First-principles data

| formula | space group | functional | site magnetic moment (max.) [μ_B] | μ_0M_s [T] | energy of the lowest non-ferromagnetic order relative to the ferromagnetic state [meV per magnetic atom] |
|---|---|---|---|---|---|
| LiMnB2O5 | P2_1/c | r²SCAN+U | 3.31 | 0.00 | -5 |